Q: What does r2SCAN give for Mn5GeB2 (#140)?
A: The modulus of elasticity in shear is 111 GPa and the E is 257 GPa.

Task: estimate the r2SCAN+U result for MgMn5O8 (I-4m2).
Answer: modulus of elasticity in shear 55 GPa and E 146 GPa

Q: What does r2SCAN give for Zr2S3 (#11)?
A: The modulus of elasticity in shear is 50 GPa and the E is 125 GPa.

Q: What does r2SCAN give for β-SrCN2 (R-3m)?
A: The modulus of elasticity in shear is 13 GPa and the E is 36 GPa.